DFT results

gaseous InBr2I, name: dibromoiodoindium by binary-encounter-Bethe (BEB) theory on Hartree-Fock orbitals with an ωB97M-V threshold (remark: not checked against measurements) -> total electron impact ionisation cross-section at 70 eV 16.0 Å², total electron impact ionisation cross-section at 100 eV 15.0 Å², total electron impact ionisation cross-section at 200 eV 11.4 Å², total electron impact ionisation cross-section at 500 eV 6.57 Å², total electron impact ionisation cross-section at 1000 eV 3.96 Å²
NbSi2 (P6222, no. 180), N_i by r2SCAN + defect scattering theory (remark: not checked against measurements) -> Δρ_0,avg/c in the dilute limit 49.8 μΩ cm per at.%, specific residual resistivity along the a axis (dilute limit) 56.9 μΩ cm per at.%, c-axis residual resistivity per atomic percent in the dilute limit 35.5 μΩ cm per at.%
ZrAs (Fm-3m, no. 225) by r2SCAN + Boltzmann transport with electron-phonon scattering (remark: this method missed its lab check; the lattice has imaginary phonons at 295 K in one or more functionals; the phonons aren't converged) -> ρ_ph(295 K) 47.7 uOhm cm, λ_mfp at 295 K, from ρλ/ρ_e-ph 2.15 nm
Nb(110) + 0.8 F nm⁻² (terrace), etch step *NbO + *F → NbOF(g) (the Nb is an adatom, and takes F from the terrace), 1.23 nm² supercell by transition-state theory on r2SCAN+rVV10 (remark: not checked against measurements; the products lie above the transition state) -> log10 of the rate constant for crossing the barrier (in s⁻¹) at 25 °C -0.7, log10 of the rate constant for crossing the barrier (in s⁻¹) at 250 °C 5.2, log10 of the rate constant for crossing the barrier (in s⁻¹) at 600 °C 8.3